[r²SCAN+rVV10] dichromium boride [Fddd]: density of states within about 0.4 eV of the Fermi level = 0.752 states/eV per atom
[MS1] Hf-Pd-Au compound HfPdAu6 [C2/m], C2/m-type order, 50% pairs of dissimilar atoms: density of states within about 0.4 eV of the Fermi level = 0.420 states/eV per atom
[r²SCAN] α-niobium subcarbide [Pnma]: density of states within about 0.4 eV of the Fermi level = 0.365 states/eV per atom
[GGA-PBEsol] AuIn2 [Pnma], +0.8% biaxial strain in the (100) plane: density of states within about 0.4 eV of the Fermi level = 0.387 states/eV per atom, energy relative to the unstrained cell = 0.793 meV/atom, mean in-plane stress, positive in tension = 0.622 GPa
[r²SCAN] La4ZnCdAs8 [I-42m]: density of states within about 0.4 eV of the Fermi level = 0.225 states/eV per atom
[OFR2] Ni2BC [Pm]: density of states within about 0.4 eV of the Fermi level = 0.498 states/eV per atom
[HSE] Rh-Zn-Pd-Bi compound Rh2ZnPdBi8 [Cmmm]: density of states within about 0.4 eV of the Fermi level = 0.346 states/eV per atom
[DFT-LDA] CsNpCuS3 [Cmcm]: density of states within about 0.4 eV of the Fermi level = 1.058 states/eV per atom, spin polarisation near the Fermi level = 99.94 %, largest spin moment on one atom = 2.850 μB
[MS-PBEl] Fe2Co9Pd [P3m1]: density of states within about 0.4 eV of the Fermi level = 0.819 states/eV per atom, spin polarisation near the Fermi level = -61.99 %, largest spin moment on one atom = 2.729 μB
[optB88-vdW] titanium tantalum aluminum nitride (Ti3TaAl2N2) [P3m1]: density of states within about 0.4 eV of the Fermi level = 0.432 states/eV per atom
[r²SCAN] lutetium zinc silicide (Lu2Zn3Si) [Fmmm], constrained to the Sc2Zn3Si lattice: density of states within about 0.4 eV of the Fermi level = 0.436 states/eV per atom
[r²SCAN] V11Ir [Immm]: density of states within about 0.4 eV of the Fermi level = 1.199 states/eV per atom, shear modulus (Hill average) = 60.26 GPa, Young's modulus (Hill average) = 165.2 GPa, Poisson's ratio (Hill average) = 0.371, longitudinal speed of sound in a polycrystal = 6.110 km/s, transverse speed of sound in a polycrystal = 2.766 km/s
[r²SCAN] Zn5NiSe8 [F-43m]: density of states within about 0.4 eV of the Fermi level = 0.707 states/eV per atom
[MVS] titanium niobium sulfide (Ti7NbS8) [P-6m2]: density of states within about 0.4 eV of the Fermi level = 0.381 states/eV per atom
[r²SCAN] Zr5CrN6 [C2/m] (remark: not the ground state): density of states within about 0.4 eV of the Fermi level = 0.320 states/eV per atom, spin polarisation near the Fermi level = 8.13 %, largest spin moment on one atom = 2.476 μB
[vdW-DF-C09] TaMo3SSe7 [Pm]: density of states within about 0.4 eV of the Fermi level = 0.314 states/eV per atom
[r²SCAN+SOC] TaMo15 [Pm-3m], +1% biaxial strain in the (001) plane: density of states within about 0.4 eV of the Fermi level = 0.566 states/eV per atom
[rSCAN] Hf-Ru-Al compound Hf2RuAl3 [P63/mmc]: density of states within about 0.4 eV of the Fermi level = 0.671 states/eV per atom
[r²SCAN] silver platinum boride (AgPtB) [P-3m1], -2% [11-20] uniaxial strain (remark: doubtful: the cells may differ in a second way, such as a distortion that only some of them made, so their differences needn't come from the stated change): density of states within about 0.4 eV of the Fermi level = 0.321 states/eV per atom
[vdW-DF2] Zr-Cu-Ni-Sn compound Zr4Cu3Ni5Sn4 [P-43m], constrained to the Zr4Ni5Ag3Sn4 lattice: density of states within about 0.4 eV of the Fermi level = 0.455 states/eV per atom
[PBEsol+U] lanthanum molybdenum oxide (LaMoO4) [I41/amd], constrained to the GdMoO4 lattice: density of states within about 0.4 eV of the Fermi level = 0.493 states/eV per atom, spin polarisation near the Fermi level = 51.82 %, largest spin moment on one atom = 0.637 μB
[r²SCAN] Ti-W-Mo-Co compound TiWMo2Co12 [P-6m2] (remark: doubtful: a missing or small moment may come from starting with too little spin, or none): density of states within about 0.4 eV of the Fermi level = 0.852 states/eV per atom
[PBEsol+SOC] VW3Se5Te3 [P3m1]: density of states within about 0.4 eV of the Fermi level = 0.540 states/eV per atom, largest spin moment on one atom = 0.841 μB, largest orbital moment on one atom, in size = 0.008 μB
[OFR2] ordered NbSe0.5S0.5 [Pmm2], Pmm2-type order, 25% pairs of dissimilar atoms: density of states within about 0.4 eV of the Fermi level = 0.676 states/eV per atom